Simulation summary

Within DFT (LDA), SrIn$_2$ (P6/mmm) is found to have a mean Fermi speed of 7.831 10⁵ m/s.
Within DFT-PBEsol, ZrSiC$_2$ (P3m1) is found to have a volume of 13.1 Å³/atom.
Ni$_5$AgCu$_4$Al$_2$ (Cm) was studied in MACE-MPA-0 (machine-learned potential), where its formation enthalpy equals -0.18 eV atom⁻¹.
MgMnSe$_2$ (P$\bar{4}$m2) was studied in HSE12, where its effective mass of electrons equals 0.18 m0.
Within r2SCAN+D3(BJ), LiAg$_2$PS$_4$ (I$\bar{4}$2m) is found to have a volume of 20.7 Å³/atom.
Within DFT-r2SCAN, TiTaNb$_2$W$_4$ (C2/m) is found to have a N(E) within ~0.2 eV of E$_F$ of 0.959 states/eV per atom.
Within MACE-MPA-0 (machine-learned potential), ordered Ta$_3$Ga$_{0.5}$Al$_{0.5}$ (P$\bar{6}$m2) is found to have a C11 of -139.5 GPa, a C12 of 581.8 GPa, a C13 of 128.5 GPa, a C33 of 307.4 GPa and a C44 of 22.00 GPa.
Within DFT-PBEsol, Mo$_3$Cd (Pm$\bar{3}$n) is found to have a N(E) within ~0.2 eV of E$_F$ of 0.601 states/eV per atom, a Voigt–Reuss–Hill shear modulus of 76.33 GPa, a Young's modulus (Voigt–Reuss–Hill average) of 206.1 GPa, a C11 of 381.8 GPa, a C12 of 153.2 GPa and a C44 of 57.95 GPa.
Within DFT-HSE06, LaMnSiN (P4/nmm) (uniaxial [001] strain of -1.2%) is found to have a magnetic moment of 0.70 μB per atom.
C2Cl4N3P (Cmcm) (at 4 GPa) was studied in HSE06+D3(BJ), where its lowest optical phonon frequency at Γ (imaginary shown as negative) equals 44.57 cm^-1.
Pb$_2$CSn (Ama2) was studied in DFT-r2SCAN, where its N(E) within ~0.2 eV of E$_F$ equals 0.299 states/eV per atom.
Within DFT-PBEsol, YCoRuGe$_2$ (I$\bar{4}$m2) is found to have a formation enthalpy of -0.67 eV atom⁻¹.
Within PET-OMat-S (machine-learned potential), Hf3Zr3GeSi2 (P-62m) (+1.5% biaxial strain in the (11-20) plane) is found to have a strain energy E$_s$ of 5.082 meV/atom and an average in-plane stress (σ$_{xx}$ + σ$_{yy}$)/2 (tensile > 0) of 2.710 GPa.
La$_3$RhS$_2$ (I4/mmm) was studied in DFT-r2SCAN, where its density equals 6.194 g cm⁻³, its ⟨d$_{NN}$⟩ equals 2.897 angstrom, its lattice parameter a equals 4.219 angstrom, its c equals 17.58 angstrom and its mean distance d$_{avg}$ of the 6 nearest atoms from the S site equals 2.990 angstrom.
15R-SiC (R3m) (uniaxial [1$\bar{1}$00] strain of -0.8%) was studied in mBJ, where its m$_h$* (harmonic average over directions) equals 0.714 m0. As measured, unstrained SiC (6H, P63mc) has a hole mass of 1 m_e.
triclinic C6H14AgN4O12 (P-1) was studied in vdW-DF-C09, where its N(E) within ~0.4 eV of E$_F$ equals 0.104 states/eV per atom.